Sr₂AuP (space group P2₁/m), 197Au Mössbauer resonance by r2SCAN+rVV10 → Au quadrupole splitting 2.88 mm/s, principal component of the electric field gradient at the gold site 26.6 ×10²¹ V/m², gold electric field gradient (EFG) asymmetry parameter 0.36
VMnIrGa (space group I4̄m2), 193Ir Mössbauer resonance by r²SCAN → Ir quadrupole splitting -0.03 mm/s, principal component of the electric field gradient at the iridium site -0.164 ×10²¹ V/m², iridium electric field gradient (EFG) asymmetry parameter 0.00
Mg₃NiIr₂In₃ (space group P6̄2m), 193Ir Mössbauer resonance by r²SCAN → Ir quadrupole splitting 0.09 mm/s
Ti₂NiIr (space group Fmmm), 193Ir Mössbauer resonance by r²SCAN → Ir quadrupole splitting 0.60 mm/s, principal component of the electric field gradient at the iridium site 3.75 ×10²¹ V/m², iridium electric field gradient (EFG) asymmetry parameter 0.45